r2SCAN + SOC run on Cu3SbSe4 in I-42m, r2SCAN structure finished: a-axis ρ₀λ figure of merit in the constant-mean-free-path approximation = 49.8 ×10⁻¹⁶ Ω m², ρλ along the c axis at constant λ = 75.9 ×10⁻¹⁶ Ω m², product of bulk resistivity and electron mean free path ρ_0λ (constant λ, conductivity averaged over directions) = 56.2 ×10⁻¹⁶ Ω m²
LAK run on L12 trinickel silicide (remark: not checked against measurements) finished: ρ₀λ product (constant mean free path approximation) = 21.9 ×10⁻¹⁶ Ω m²
r2SCAN run on Ag3Sb in Pmmn, crystal structure from r2SCAN, cell edges a, c, b in order of increasing length finished: a-axis ρ₀λ figure of merit in the constant-mean-free-path approximation = 23.8 ×10⁻¹⁶ Ω m², ρ₀λ product along b (constant mean free path approximation) = 31.0 ×10⁻¹⁶ Ω m², ρλ along the c axis at constant λ = 37.5 ×10⁻¹⁶ Ω m², product of bulk resistivity and electron mean free path ρ_0λ (constant λ, conductivity averaged over directions) = 29.7 ×10⁻¹⁶ Ω m²
r2SCAN run on ZrNi2Al5 in I4/mmm (remark: not checked against measurements) finished: a-axis ρ₀λ figure of merit in the constant-mean-free-path approximation = 13.3 ×10⁻¹⁶ Ω m², ρλ along the c axis at constant λ = 34.0 ×10⁻¹⁶ Ω m², directionally averaged resistivity–mean free path product, constant-λ approximation = 16.7 ×10⁻¹⁶ Ω m²
LAK run on B2 TiRh in Pm-3m (remark: not checked against measurements; the lattice has imaginary phonons at 295 K in one or more functionals) finished: ρ₀λ product (constant mean free path approximation) = 5.42 ×10⁻¹⁶ Ω m²
r2SCAN + SOC run on Sc5Pt9Si7 in P-6, at the r2SCAN equilibrium geometry finished: a-axis ρ₀λ figure of merit in the constant-mean-free-path approximation = 110 ×10⁻¹⁶ Ω m², ρλ along the c axis at constant λ = 41.3 ×10⁻¹⁶ Ω m², product of bulk resistivity and electron mean free path ρ_0λ (constant λ, conductivity averaged over directions) = 70.7 ×10⁻¹⁶ Ω m²
HSE06 run on Pd5AlI2 in I4/mmm, at the r2SCAN equilibrium geometry (remark: without dispersion, so weakly bound layers or chains may lie too far apart) finished: a-axis ρ₀λ figure of merit in the constant-mean-free-path approximation = 30.6 ×10⁻¹⁶ Ω m², ρλ along the c axis at constant λ = 297 ×10⁻¹⁶ Ω m², product of bulk resistivity and electron mean free path ρ_0λ (constant λ, conductivity averaged over directions) = 43.7 ×10⁻¹⁶ Ω m²
LAK run on C40 tantalum digermanide, at the r2SCAN equilibrium geometry finished: a-axis ρ₀λ figure of merit in the constant-mean-free-path approximation = 16.3 ×10⁻¹⁶ Ω m², ρλ along the c axis at constant λ = 20.5 ×10⁻¹⁶ Ω m², product of bulk resistivity and electron mean free path ρ_0λ (constant λ, conductivity averaged over directions) = 17.4 ×10⁻¹⁶ Ω m²
HSE06 run on Na2CdSn in P63/mmc, at the r2SCAN equilibrium geometry (remark: its Fermi surface is small, so slight doping could change this greatly) finished: a-axis ρ₀λ figure of merit in the constant-mean-free-path approximation = 353 ×10⁻¹⁶ Ω m², ρλ along the c axis at constant λ = 1410 ×10⁻¹⁶ Ω m², product of bulk resistivity and electron mean free path ρ_0λ (constant λ, conductivity averaged over directions) = 470 ×10⁻¹⁶ Ω m²
PBEsol run on YNiIn2 in Cmcm, crystal structure from r2SCAN, cell edges a, c, b in order of increasing length finished: a-axis ρ₀λ figure of merit in the constant-mean-free-path approximation = 14.4 ×10⁻¹⁶ Ω m², ρ₀λ product along b (constant mean free path approximation) = 21.7 ×10⁻¹⁶ Ω m², ρλ along the c axis at constant λ = 24.4 ×10⁻¹⁶ Ω m², product of bulk resistivity and electron mean free path ρ_0λ (constant λ, conductivity averaged over directions) = 19.2 ×10⁻¹⁶ Ω m²
r2SCAN + SOC run on Y2Ni2In in Cmmm, r2SCAN-relaxed structure, c < a < b finished: a-axis ρ₀λ figure of merit in the constant-mean-free-path approximation = 10.3 ×10⁻¹⁶ Ω m², ρ₀λ product along b (constant mean free path approximation) = 32.9 ×10⁻¹⁶ Ω m², ρλ along the c axis at constant λ = 12.7 ×10⁻¹⁶ Ω m², product of bulk resistivity and electron mean free path ρ_0λ (constant λ, conductivity averaged over directions) = 14.5 ×10⁻¹⁶ Ω m²
PBEsol run on KBi2 in Fd-3m, r2SCAN structure (remark: without dispersion, so weakly bound layers or chains may lie too far apart) finished: ρ₀λ product (constant mean free path approximation) = 14.7 ×10⁻¹⁶ Ω m²
HSE06 run on La2Rh2Cd in P4/mbm, r2SCAN structure finished: a-axis ρ₀λ figure of merit in the constant-mean-free-path approximation = 27.0 ×10⁻¹⁶ Ω m², ρλ along the c axis at constant λ = 16.3 ×10⁻¹⁶ Ω m², product of bulk resistivity and electron mean free path ρ_0λ (constant λ, conductivity averaged over directions) = 22.2 ×10⁻¹⁶ Ω m²
r2SCAN run on Heusler Ni2VAl, at the r2SCAN equilibrium geometry (remark: the lattice has imaginary phonons at 295 K in one or more functionals) finished: ρ₀λ product (constant mean free path approximation) = 11.1 ×10⁻¹⁶ Ω m²